DFT results

* bixbyite yttrium oxide, complex formed by Ca substituting for Y and F substituting for O, in its lowest form at each charge: HSEsol (remark: the supercell may bias an open shell's anisotropy; not checked against measurements) algebraically smallest eigenvalue of Pij, the elastic dipole tensor, in the +1 charge state with EF at the valence-band edge (positive if the crystal expands) 2.3 eV, elastic dipole P_mid (intermediate eigenvalue, positive for outward expansion of the crystal), charge +1, EF = VBM 3.7 eV, elastic dipole tensor, max. principal value (q = +1, EF at VBM, > 0 for expansion) 4.7 eV